r2SCAN meta-GGA gives AuRhTa (Imm2) a Fermi-level DOS projected onto Ta 5d orbitals (per eV per Ta atom) of 0.62, a Fermi-level DOS projected onto Rh 4d orbitals (per eV per Rh atom) of 0.38 and a Fermi-level DOS projected onto Au 5d orbitals (per eV per Au atom) of 0.056.
r2SCAN+rVV10 gives CaNa₂NpSe₄ (P2/m) an electron band mass of 4.20 m₀.
r2SCAN meta-GGA predicts that C₂OS₃Y₆ (C2/m) has a resistivity–mean free path product along the worst axis of 22.5 ×10⁻¹⁶ Ω m².
r2SCAN meta-GGA gives CuInY (P6₃/mmc) a principal component of the electric field gradient at the indium site of 20.2 ×10²¹ V/m², an In quadrupolar asymmetry parameter ηQ of 0.00, an In quadrupolar coupling magnitude of 378 MHz and an In NQR frequency ν_NQR (highest line) of 63.0 MHz.